Computed values

| Compound | Functional | BDE at 298 K [kJ/mol] |
|---|---|---|
| gas-phase reaction SiEtF3 → SiF3 + Et | CCSD(T)//PBE0-D3(BJ) | 408.9 |